Computed values

Within LDA, D019 Co₃Mo is found to have a density of electronic states g(E) within roughly 0.4 eV on either side of the Fermi level of 1.026 states/eV per atom and a highest spin moment of any atom of 0.002 Bohr magnetons.

In5As2Sb3 [C2/m] was studied in LDA, where its density of electronic states g(E) within roughly 0.4 eV on either side of the Fermi level equals 0.500 states/eV per atom.

The point defect Cr_Ti (site 2 of 2) in gamma-Ti₃O₅ (sublattice concentration 1/12) was studied in LDA, where its density of electronic states g(E) within roughly 0.4 eV on either side of the Fermi level equals 0.672 states/eV per atom, its spin polarization near the Fermi level equals -4.30 %, its total spin magnetic moment of the cell equals 1.713 Bohr magnetons and its highest spin moment of any atom equals 2.527 Bohr magnetons.

Within BEEF-vdW, monoclinic SnAg₂Pd₃ [No. 12] is found to have a density of electronic states g(E) within roughly 0.4 eV on either side of the Fermi level of 0.295 states/eV per atom.

Within GGA-PBEsol, monoclinic Pd₄Hf₃Ge₂Si₂ [No. 12] is found to have a density of electronic states g(E) within roughly 0.4 eV on either side of the Fermi level of 0.325 states/eV per atom.

Within GGA-PBEsol, Ga substituting for Co (site 2 of 2) in RhCo2Ni3Al6 [Amm2] (1 in 4) is found to have a density of electronic states g(E) within roughly 0.4 eV on either side of the Fermi level of 0.480 states/eV per atom, a spin polarization near the Fermi level of -2.09 %, a total spin magnetic moment of the cell of 1.23 Bohr magnetons and a highest spin moment of any atom of 0.407 Bohr magnetons.

Within HSE, the neutral point defect Y_La in rhombohedral YLaAsSb [No. 160] (supercell of 28 atoms) is found to have a density of electronic states g(E) within roughly 0.4 eV on either side of the Fermi level of 0.090 states/eV per atom.

Within OFR2, Hf3NbN4 [C2/c] is found to have a density of electronic states g(E) within roughly 0.4 eV on either side of the Fermi level of 0.305 states/eV per atom.

Within r²SCAN, the point defect Sc_Sn in NiAs-type CuSn [No. 194] (sublattice concentration 1/16) is found to have a density of electronic states g(E) within roughly 0.4 eV on either side of the Fermi level of 0.338 states/eV per atom.

orthorhombic Au₅Rh₃Ti [No. 44] was studied in r²SCAN, where its density of electronic states g(E) within roughly 0.4 eV on either side of the Fermi level equals 0.722 states/eV per atom.

Within rev-vdW-DF2, HfTi3C2Si2 [Pm] is found to have a density of electronic states g(E) within roughly 0.4 eV on either side of the Fermi level of 0.456 states/eV per atom.

Within vdW-DF3-opt2, Cu4TeSe5 [Pmmn] is found to have a density of electronic states g(E) within roughly 0.4 eV on either side of the Fermi level of 0.580 states/eV per atom.